Simulation summary

Crystal; Space group; Theory; Remark; Magnetic moment per atom [Bohr magnetons per atom]
Mg₃Ni₂₀B₆; Fm3̄m; r2SCAN meta-GGA; -; 0.00
CaSb₂O₄; C2/m; r2SCAN meta-GGA; -; 0.00
Sr₃NdO₄; Pm3̄m; r2SCAN+rVV10; 4f moments left out; 0.00
AcTa₂O₆; P4/mmm; optB88-vdW; -; 0.00